Simulation summary

Rh(acac)(CO)* → Rh(CO)* + acac* on Rh(100) (acac: acetylacetonate) was studied in harmonic transition-state theory on optB88-vdW//rev-vdW-DF2 (remark: the same calculation in rev-vdW-DF2 missed its lab check on barriers), where its log10 of the forward rate constant in s⁻¹ at 200 °C equals 3.9, its log10 of the forward rate constant in s⁻¹ at 300 °C equals 5.5, its log10 of the forward rate constant in s⁻¹ at 400 °C equals 6.6 and its log10 of the reverse rate constant in s⁻¹ at 300 °C, per site at unit coverages equals 8.7.

the reaction Al(N(CH3)2)2(iPr-amd)* → Al(N(CH3)2)(iPr-amd)* + N(CH3)2* on Al/Cu-terminated η2-CuAl(001) (axes b < c < a) (iPr-amd: N,N'-diisopropylacetamidinate) was studied in optB88-vdW//rev-vdW-DF2 (remark: this method puts whole depositions too far uphill), where its ΔE<sub>rxn</sub> (species adsorbed separately) equals -0.10 eV.

An ordered monolayer of the carboxylic acid C9H18O2 (R-COOH → RCOO* + ½ H2, R = octyl) on bare CoSi2(111), ending in a Si-Co-Si trilayer (5.47 × 10¹⁴ molecules/cm², 2 per cell) was studied in BEEF-vdW on rev-vdW-DF2 geometries (remark: not checked against measurements), where its substrate workfunction (WF) before SAM deposition equals 5.36 eV.

The nearest metal to an H on metal at an O vacancy holding two H (charge +2) in amorphous In-Ga-Zn oxide (In:Ga:Zn = 2:3:1) was studied in r²SCAN ΔSCF (remark: not checked against measurements; a learned potential made the glass; some sites include a lasting rearrangement of the glass), where its Ga 2p ΔBE spread (1σ over the 8 selected sites that are Ga) equals 0.26 eV.

An O atom (bonded to 1 In and 3 Zn; 2.98 Å from the defect) at an O vacancy holding two H (charge 0; as two H on metals; the missing O was bonded to 2 In and 2 Zn; nearest metals In at 2.1 Å, Zn at 2.2 Å, Zn at 2.4 Å, In at 2.8 Å and Zn at 3.0 Å) in non-crystalline In-Zn oxide of metal composition In:Zn = 1:2 was studied in DFT (r2SCAN) (remark: not checked against measurements; a learned potential made the glass; includes a lasting rearrangement of the glass; with the core hole its sign may differ), where its initial-state O 1s core-level binding energy shift relative to the O average in the defect-free film equals 0.04 eV and its initial-state ΔBE(O 1s) vs. the same atom without the defect equals 0.04 eV.

A Pt dopant on a Mg site (PtMg) in ordered Mg<sub>0.25</sub>Zn<sub>0.75</sub>Se (P-43m, no. 215) (ordered phase of the alloy) was studied in hybrid DFT (HSE06), where its full width at half maximum of the emission band at room temperature for hole capture at charge -1 equals 0.32 eV.

Within PBEsol on r²SCAN geometries, the recoil ejection of F from the surface of initially bare Al(110), then modified (added F: 1.1 per nm²) (kick along the outward normal to the F atom, which has 1 F-Al bond to the surface and is outermost, 0.90 nm² cell at 0 K) (remark: the same calculation in r2SCAN missed its lab check on differences between elements' cohesive energies) is found to have an energy required to fully detach neutral F without re-optimisation of any atomic positions of 5.74 eV.

An Ir interstitial defect (Ir<sub>i</sub>) in β-Si<sub>3</sub>N<sub>4</sub> (P6<sub>3</sub>/m, no. 176) (charge +1, spin 1, about S6 symmetry, nucleus: Si with 4 N at 1.72 to 1.76 Å, 3.47 Å from the atom with the most spin, mean of 6 alike) was studied in r²SCAN on HSE06 geometries (remark: the isotropic part lacks core polarization), where its ²⁹Si isotropic hf coupling (A<sub>xx</sub> + A<sub>yy</sub> + A<sub>zz</sub>)/3 equals 1.78 MHz and its ²⁹Si dipolar hyperfine coupling T (A∥ = a<sub>iso</sub> + 2T) equals -0.30 MHz.

Within HSE06 on r²SCAN geometries, heavily bismuth-doped 4H-SiC (P6_3mc) with 1.56% carbon-site substitution (7.6×10²⁰ cm⁻³) (charge-neutral periodic doping, hexagonal site bonded to 4 silicon atoms, cell fixed to the undoped r2SCAN lattice, dopant site symmetry 3m, no spin-orbit interaction) (remark: this method missed its lab check; another form is close in energy, and other methods may prefer it) is found to have a m*<sub>opt</sub> ∥ c (undoped host, rigid bands, same n) of 0.559 mₑ and an in-plane (⊥ c) electron optical mass for the rigid-band host at equal carrier concentration of 0.364 mₑ.

Within HSE06 band edges on the r²SCAN+rVV10 line-up, the short-circuited Hf/wz-ZnO/Hf heterostructure with all layers (0001)-oriented (8 cation layers, hexagonal close-packed Hf strained to fit the film, single ferroelectric domain) (remark: this method missed its lab check; an interface reacted; sensitive to the k-mesh; a band edge is near the Fermi level in r2SCAN+rVV10, so carriers may spill into the film) is found to have an E<sub>C</sub> − E<sub>F</sub> at the interface that the polarisation points away from of 0.29 eV, an n-type Schottky barrier with polarisation pointing towards the interface of 0.51 eV, a Φ<sub>p</sub> (P pointing away from the interface) of 2.26 eV and a hole Schottky barrier height with polarization pointing toward the interface of 2.04 eV.

Within DFT (r2SCAN), Ga transport along the coincidence interface of Rh(111) with SiO<sub>2</sub>(0001) (α-quartz, O-terminated) (near-coincidence 13:4 cell, rotated through 13.9°, SiO<sub>2</sub> layer under -1.5% and -1.5% in-plane strain) (remark: this method missed its lab check; an idealized interface) is found to have an energy penalty for substitutional occupancy by Ga relative to its most stable state there of 0.10 eV, a ΔE(Ga_Rh–V_Rh) vs. the lowest-energy Ga configuration there of 0.32 eV and an energy of the Ga interstitial/interstitialcy relative to the lowest-energy Ga configuration there of 0.00 eV.

NH<sub>2</sub>O⁻-mediated Si–Ge bond scission in the SiGe model cluster SiH(OH)<sub>2</sub>-GeH<sub>3</sub> in water (3 extra explicit H2O, [etchant] = 1 M, associative pathway) was studied in PBE0-D3(BJ)/SMD//B3LYP-D4 (remark: this method missed its lab check; ωB97M-V's barriers for Ge and SiGe are far above those from measured etch rates), where its ΔG‡ at 25 °C (maximum rise in G from the reactants or any prior minimum) equals 45.9 kJ/mol and its log10 of the Eyring rate constant per bond (s⁻¹) at 25 °C and 1 M etchant equals 4.8.

He bound to the Ti vacancy in TiSi (Pnma, no. 62) was studied in RPBE on rescaled r²SCAN geometries (remark: not checked against measurements), where its common logarithm of the vacancy content per matrix atom that puts half of the He in He–vacancy complexes at 100 °C equals -37.6, its common logarithm of the vacancy content per matrix atom that puts half of the He in He–vacancy complexes at 400 °C equals -20.8 and its common logarithm of the vacancy content per matrix atom that puts half of the He in He–vacancy complexes at 800 °C equals -13.0.

amorphous Ru<sub>70</sub>Ta<sub>30</sub> with one added Ge atom (initially placed in the largest voids and relaxed, averaged over sites) was studied in DFT (r2SCAN) (remark: not checked against measurements; a learned potential made the glass; other atoms move most in some hops), where its dissolution energy at the saddle point of the lowest-barrier hop, relative to bulk Ge equals 0.84 eV.

Within PBEsol on r²SCAN+rVV10 geometries, a free-standing (111) film of 6 cation layers cut from polar orthorhombic (Pca21) ZrO2 (polar axis c, with 1 × (OH⁻ added on the positive face and H⁺ added on the negative face), doped with 2 Y for Zr and 1 O vacancy per 46 Å² cell, dopants in the middle layers) (remark: not checked against measurements; sensitive to the arrangement of H; its sign can depend on which middle layer the dopants took) is found to have a doping-induced change in the vacuum level difference (positive polar surface minus negative polar surface) of 0.56 eV.

An Al–C defect pair (AlSi–CSi) in α-quartz SiO<sub>2</sub> (P3<sub>2</sub>21, no. 154) (total magnetic moment 2 μB for q = +1 and 1 μB for q = 0) was studied in hybrid DFT (HSE06) (remark: from an extrapolated curve; such barriers missed their lab check, and real ones can be far lower), where its height of the crossing point above the initial-state minimum in the configuration coordinate diagram, hole capture at q = 0 equals 0.05 eV and its Marcus-theory energy barrier to hole capture, initial charge 0 equals 0.09 eV.

monoclinic (P21/c) HfO2 with Ce on 12.5% of the cation sites (clamped to the polar phase's (111) plane at +2% biaxial strain, in its own lowest orientation, one quasi-random Hf28Ce4O64 cell) was studied in DFT (LDA) (remark: not checked against measurements), where its energy relative to the polar orthorhombic Pca2_1 film equals 4.7 meV per formula unit.

Within hybrid DFT (HSE06), interstitial Ni in α-Al2O3 (R-3c) (charge +3, spin 1/2, about Ci symmetry, nucleus: Al with 6 O at 1.80 to 2.12 Å, 2.85 Å from the atom with the most spin, mean of 2 alike) (remark: the isotropic part lacks core polarization) is found to have a ²⁷Al isotropic hyperfine coupling constant of -3.19 MHz and a b(²⁷Al) = (A<sub>∥</sub> − A<sub>iso</sub>)/2 of 0.73 MHz.

The reaction Ti-O + H2S → Ti-SH + H-O of one molecule with one Ti-O bond in amorphous TiO<sub>2</sub> network (single typical site: bond length 2.17 Å, Ti under attack with 6 O neighbors, departing O with 3 Ti neighbors and angles to the bond of 102° and 112°) was studied in PBE0-D3(BJ) on r²SCAN+rVV10 geometries (remark: barely checked against measurements; a learned potential made the glass; other bonds change too; probably about 0.2 eV too low, to judge by coupled cluster on molecules; the search is unsure in glasses with a metal; next to no barrier is left with zero-point energy; the attacked bond doesn't fully break), where its E<sub>a</sub> (from the molecule's lowest state next to the bond) equals 0.18 eV.

Within HSE06 ΔSCF on r²SCAN+rVV10 geometries, a surface Ge atom (bonded to H and 2 Ge, and to C of the adsorbate; 0.1 Å above the adsorbate-free surface's top heavy atom) beside reacted InMe3 (split into C2H6In (on Ge) and CH3 (on Ge)) on Ge(100)-(2×1), with one H on each dimer atom (coverage 0.78 per nm²) (remark: its lab check passed, but had no case like this; a 3p hole stands in for the 3d one; other products may be lower) is found to have a BE(Ge 3d5/2) relative to E<sub>vac</sub> of the surface prior to adsorption (single-line experimental calibration) of 34.14 eV and a Ge 3d5/2 BE shift from the substrate signal of 0.43 eV.

Within HISS, O-vacancy defect near the interface of an amorphous HfO<sub>2</sub> film on amorphous Al<sub>2</sub>O<sub>3</sub> (depth 5.5 Å from interface 1 into amorphous HfO<sub>2</sub>, site bonded to 3 Hf, E<sub>F</sub> at VBM(a-HfO<sub>2</sub>), relative to gas-phase O<sub>2</sub> molecules) (remark: one site in one model; not checked against measurements) is found to have a formation energy, charge state 0 of 6.74 eV.

A Ce dopant on a Hf site (CeHf) in hafnon (HfSiO<sub>4</sub>) (atoms exchanged with reservoirs of the pure elements) was studied in hybrid DFT (HSE06) (remark: a hybrid suits this metal reservoir poorly; not checked against measurements), where its energy of defect formation with the Fermi level at the gap centre equals 0.55 eV, its thermodynamically stable charge state at E<sub>F</sub> = E<sub>VBM</sub> + E<sub>g</sub>/2 equals 0.00 e, its E<sub>form</sub> at the VBM (q = 0) equals 0.55 eV and its E<sub>form</sub> at the VBM (q = -1) equals 4.43 eV.

Within LAK on r²SCAN geometries, a Zn atom (bonded to 4 O at 1.91 to 2.13 Å) in amorphous In-Ga-Zn oxide (In:Ga:Zn = 5:1:6) (defect-free, quenched sample 7) (remark: such values missed their lab check; a learned potential made the glass) is found to have a ⁶⁷Zn quadrupolar coupling constant C_Q of 19.4 MHz.

F migration by the interstitial mechanism in TiTaN2 (I41/amd) (at the highest saddle for diffusion in three dimensions, F next to 1 Ti and 1 Ta and 2 N, host N displaced off the lattice sites) was studied in DFT (r2SCAN) (remark: the real crystal is probably full of vacancies, unlike this ideal one), where its net Bader charge of fluorine equals -0.78 e and its fluorine atomic volume V from Bader partitioning equals 7.7 Å3.